formula	space group	system	functional	r2SCAN rms vibrational amplitude of Sc per Cartesian direction at 298 K [angstrom]
cubic ScHf3N4	Pm-3m	element: Sc	r2SCAN, harmonic	0.054